Calculated properties

r2SCAN-D4//ωB97X-D3(BJ) gives the polar dissociation of an isolated CF₃CH₂OCF₂CHF₂ molecule to CF₃CH₂OCF₂⁺ and CHF₂⁻ by electron impact (parent molecule: 1,1,2,2-tetrafluoroethyl 2,2,2-trifluoroethyl ether) (remark: not checked against measurements) a thermochemical onset at 0 K of 10.84 eV. ωB97M-V//ωB97X-D3(BJ) predicts that the gas-phase ion-pair formation e⁻ + SeH(iPr) → Se(iPr)⁺ + H⁻ + e⁻ (remark: not checked against measurements) has a thermochemical onset at 0 K of 10.95 eV. CCSD(T)//ωB97X-D3(BJ) gives the O-loss channel forming ZrI₂⁻ in DEA to gaseous ZrOI₂ (remark: not checked against measurements; a ground state's spin is unsure) a thermochemical onset at 0 K of 6.03 eV. B2GP-PLYP-D3(BJ)//ωB97X-D3(BJ) gives the gas-phase dissociative electron attachment e⁻ + Rh(allyl)3 → Rh(allyl)2⁻ + allyl (remark: not checked against measurements) a thermochemical onset at 0 K of 0.75 eV. PBE0-D3(BJ)//ωB97X-D3(BJ) gives the gas-phase dissociative ionization e⁻ + CoCp(CO)(NH3) → Co(CO)(NH3) + Cp⁺ + 2 e⁻ (remark: not checked against measurements; the double hybrid and the other functionals disagree; a ground state's spin is unsure) a thermochemical onset at 0 K of 11.05 eV. CCSD(T)//ωB97X-D3(BJ) gives the gas-phase dissociative electron attachment e⁻ + AlHEt2 → AlEt2⁻ + H (remark: not checked against measurements) a thermochemical onset at 0 K of 2.53 eV. B2GP-PLYP-D3(BJ)//ωB97X-D3(BJ) gives the gas-phase reaction e + SnF₃Cl → SnF₃ + Cl⁺ + 2e (remark: not checked against measurements) a thermochemical onset at 0 K of 16.40 eV. r2SCAN-D4//ωB97X-D3(BJ) predicts that the gas-phase dissociative ionization e⁻ + YH(OEt)2 → Y(OEt)2 + H⁺ + 2 e⁻ (remark: not checked against measurements) has a thermochemical onset at 0 K of 16.39 eV. PBE0-D3(BJ)//ωB97X-D3(BJ) gives the gas-phase dissociative electron attachment e⁻ + Ir(thd)(CO) → Ir(thd)⁻ + CO (thd: 2,2,6,6-tetramethyl-3,5-heptanedionato) (remark: not checked against measurements; a ground state's spin is unsure) a thermochemical onset at 0 K of 2.64 eV. CCSD(T)//ωB97X-D3(BJ) predicts that ion-pair production in the gas phase (e + HCNH → CH⁺ + NH⁻ + e) (parent molecule: iminomethyl radical) (remark: not checked against measurements) has a thermochemical onset at 0 K of 17.18 eV. PBE0-D3(BJ)//ωB97X-D3(BJ) predicts that the gas-phase dissociative ionization e⁻ + InMe2(NHtBu) → InMe2⁺ + NHtBu + 2 e⁻ (remark: not checked against measurements) has a thermochemical onset at 0 K of 8.67 eV. PBE0-D3(BJ)//ωB97X-D3(BJ) gives gas-phase dissociative attachment (e + C(OH)₂ → OH⁻ + C(OH)) (remark: not checked against measurements) a thermochemical onset at 0 K of 3.03 eV.